First-principles data

r²SCAN gives Al2O3/Cu(110) interface with fcc Cu and a thin melt-quenched Al2O3 layer (51×10¹⁴ atoms/cm² in the layer, 2-sample average, 108 Å² lateral cell) (remark: a learned potential made the layer) an average Cu-Al bonding distance, added atoms to substrate atoms of 2.73 Å and an average Cu-O bonding distance, added atoms to substrate atoms of 2.08 Å.